Simulation summary

| Formula | Symmetry | Case | Theory | Result |
|---|---|---|---|---|
| SrAu₄Zn₂ | I4/mmm | - | DFT (r2SCAN) | ρλ along the worst axis 17.3 ×10⁻¹⁶ Ω m² |
| KPdSn | C2/m | - | DFT (r2SCAN) | average net Bader charge per K atom 0.74 e; average net Bader charge per Pd atom -0.70 e; average net Bader charge per Sn atom -0.04 e |
| La2InSb4 | P-4m2 | 121Sb Mössbauer spectrum | r2SCAN+rVV10 | ⟨δ⟩ relative to InSb -0.19 mm/s |
| SrB2O4 | P21/c | - | DFT (r2SCAN) | K/G 1.59; speed of longitudinal sound waves 7.26 km s⁻¹; vt 4.25 km s⁻¹; Debye sound velocity vD 4.71 km s⁻¹; θD 649 K; κph,min 1.9 W/(m K) |
| Sr6AlSb2 | P-62m | - | r2SCAN+rVV10 | Al 3p orbital occupancy per atom 3.7; Al 3p-band center vs. EF (occupied states) -1.04 eV; Sb 5s orbital occupancy per atom 1.8; Sb 5s-band center vs. EF (occupied states) -9.33 eV; Sb 5p orbital occupancy per atom 4.9; Sb 5p-band center vs. EF (occupied states) -2.54 eV |
| Sr₂Ag₃InGe₄ | P4̄m2 | - | DFT (r2SCAN) | average net Bader charge per Sr atom 1.42 e; average net Bader charge per Ag atom -0.41 e; average net Bader charge per In atom 0.31 e; average net Bader charge per Ge atom -0.48 e |
| Ti₂FeRh₂CuAl₂ | P4̄m2 | - | DFT (r2SCAN) | mean Fe spin magnetic moment including the spin polarization it induces 0.96 Bohr magnetons |
| K₂MnPO₃F₄ | P2₁/c | - | r2SCAN+U | electric field gradient Vzz at P 7.93 ×10²¹ V/m²; asymmetry parameter of the electric field gradient at P 0.54 |
| NiScF6 | R-3 | - | r2SCAN+U | slope of Eg versus pressure -27.6 meV/GPa; calculated volume deformation potential of the band gap aV 0.52 eV; calculated volume deformation potential of the minimum direct band gap 0.60 eV; logarithmic volume derivative of the magnetic moment -0.01; bulk modulus B 18.9 GPa |
| Cu3Pt3S8 | R-3m | - | DFT (r2SCAN) | mean Bader atomic volume of copper 13.3 Å³; mean Bader atomic volume of platinum 15.7 Å³; mean Bader atomic volume of sulfur 20.7 Å³ |
| CoP₄O₁₂ | P2₁ | - | r2SCAN+U | electron DOS mass mde 15 m_0; conduction-band effective DOS at 300 K 1.4e+21 cm^-3; spacing of the two lowest conduction bands in the spin channel of the CBM 0.00 eV; hole effective mass mh* 8.1 m_0; density-of-states mass md* for holes 7.0 m_0; effective valence band density of states (300 K) 4.6e+20 cm^-3 |
| HfPd₆Cu₂ | C2/m | - | DFT (r2SCAN) | bare plasma frequency ωpl 3.92 eV; root mean square (RMS) electron velocity on the Fermi surface 5.15 ×10⁵ m/s; product of resistivity and mean free path 17.7 ×10⁻¹⁶ Ω m²; lowest Drude plasma frequency 3.49 eV; plasma frequency along the direction where it is highest 4.63 eV; figure of merit ρλ along the optimal transport axis 13.7 ×10⁻¹⁶ Ω m² |
| CsRbTcI6 | P312 | - | r2SCAN+rVV10 | formation energy from the elements -0.8 eV atom⁻¹ |
| CaNiGa5 | P4/mmm | - | DFT (r2SCAN) | width of the hyperbolic region 0.00 eV; mean imaginary dielectric constant ε₂ due to interband transitions at wavelengths of 800 to 2500 nm 44 |
| Sr₂Mg₄AlSn₃ | P4̄m2 | - | DFT (r2SCAN) | atomic volume 27 Å3/atom |
| Zn3TeO6 | C2/c | - | DFT (r2SCAN) | valence-band separation Ev1 − Ev2 0.01 eV |